Simulation summary

DFT (PBEsol) run on substitutional phosphorus impurity at the Σ5 (210)[001] symmetric tilt grain boundary in face-centered cubic copper, GB doped with 1 P per 0.14 nm², tension along z (GB normal) at 0 K, ε_xx = ε_yy = 0, 30-site bicrystal, min. width 3.6 Å, inter-GB distance 12 Å, ε_zz referred to the undoped bicrystal length, σ_zz > 0 for tension finished: σ_nn(ε = 0%) = 2.5 GPa, σ_nn(ε = 3%) = 7.9 GPa, σ_nn(ε = 6%) = 12.0 GPa, σ_nn(ε = 9%) = 14.8 GPa, σ_nn(ε = 10.5%) = 15.9 GPa, σ_nn(ε = 11.25%) = 16.4 GPa